Computed values

At the ωB97X-D3(BJ) level, the reactant complex of the gas-phase ligand exchange Ni(tmeda)Cl2 + AlH(CH3)2 → NiH(tmeda)Cl + Al(CH3)2Cl (triplet; tmeda: tetramethylethylenediamine) shows an interatomic distance R(Ni-Cl) for the bond cleaved during the reaction of 2.28 Å, a Mayer bond order of the Ni–Cl bond broken in the reaction of 0.65, an interatomic distance R(Al-H) for the bond cleaved during the reaction of 1.62 Å, a Mayer bond order of the Al–H bond broken in the reaction of 0.84, a Ni-H bond distance (bond that forms during the reaction) of 3.89 Å and a Ni-H Mayer bond order (bond formed by the reaction) of 0.00.
At the ωB97X-D3(BJ) level, the product complex of the gas-phase abstraction Ni(tmeda)Cl2 + H → Ni(tmeda)Cl + HCl (doublet; tmeda: tetramethylethylenediamine) shows an interatomic distance R(Ni-Cl) for the bond cleaved during the reaction of 3.43 Å, a Mayer bond order of the Ni–Cl bond broken in the reaction of 0.03, a H-Cl bond distance (bond that forms during the reaction) of 1.32 Å and a H-Cl Mayer bond order (bond formed by the reaction) of 0.86.
According to ωB97X-D3(BJ), the gas-phase ligand exchange Ni(tmeda)Cl2 + SiH2Cl2 → NiH(tmeda)Cl + SiHCl3 (tmeda: tetramethylethylenediamine) has a Ni–Cl bond distance (reacting bond, first reactant) of 2.21 Å, a Mayer bond order of the reacting Ni-Cl bond in the first reactant of 0.83, a Hirshfeld atomic charge on nickel in reactant 1 of 0.28 e, a d(Si–H) of the reacting bond in the second reactant of 1.47 Å, a MBO of the reacting Si–H bond in reactant 2 of 0.94 and a charge on the silicon centre in the second reactant by Hirshfeld partitioning of 0.35 e.
At the ωB97X-D3(BJ) level, gaseous NiCl2(cod) (name: dichloro(1,5-cyclooctadiene)nickel) shows a Ni(center)–Cl(ligand) distance of 2.186 Å, a shortest central atom–ligand distance d(Ni–C) of 2.360 Å, a longest Ni–C distance from the central atom to a ligand of 2.420 Å, a chlorine–nickel–chlorine angle of 135 degrees and a Cl-Ni-cod angle of 112 degrees.
At the ωB97X-D3(BJ) level, gaseous NiCl⁻ (triplet, anion of: nickel monochloride) (remark: a ground state's spin is unsure) shows a Ni–Cl separation of 2.234 Å.
According to ωB97X-D3(BJ), the vapor-phase ligand metathesis of Ni(CH$_{2}$CHCH$_{2}$)$_{2}$ with SiH$_{2}$Cl$_{2}$ giving Ni(CH$_{2}$CHCH$_{2}$)Cl and SiH$_{2}$ClCH$_{2}$CHCH$_{2}$ has a Ni-Cl distance (new bond, first product) of 2.08 Å, a Mayer bond order between the newly bonded Ni and Cl atoms in the first product of 0.92, a q$_{Hirshfeld}$(Ni) in product 1 of 0.16 e, a length of the newly formed Si–C bond in the second product of 1.87 Å, a MBO(Si–C) for the new bond in the second product of 1.05 and a Hirshfeld charge at the Si center of the second product of 0.34 e.
At the ωB97X-D3(BJ) level, the gas-phase protolysis NiCp2 + HCl → NiCpCl + CpH shows a Ni-Cl distance (new bond, first product) of 2.10 Å, a Mayer bond order between the newly bonded Ni and Cl atoms in the first product of 1.02, a q$_{Hirshfeld}$(Ni) in product 1 of 0.26 e, a length of the newly formed H–C bond in the second product of 1.11 Å and a MBO(H–C) for the new bond in the second product of 0.92.
At the ωB97X-D3(BJ) level, gaseous NiCl⁺ (triplet, cation of: nickel monochloride) shows a Ni–Cl separation of 2.027 Å.
At the ωB97X-D3(BJ) level, the product complex of the gas-phase ligand exchange Ni(acac)2 + AlCl3 → Ni(acac)Cl + Al(acac)Cl2 (triplet; acac: acetylacetonate) shows a length of the additional Ni-Cl bond between the two reactants of 2.32 Å, a Mayer bond order (MBO) of the additional Ni–Cl bond linking the reactants of 0.54, a length of the additional O-Al bond between the two reactants of 1.97 Å, a Mayer bond order (MBO) of the additional O–Al bond linking the reactants of 0.46, a total Hirshfeld charge of the reactant 1 fragment of 0.30 e and a net spin population on the first reactant fragment of 1.84.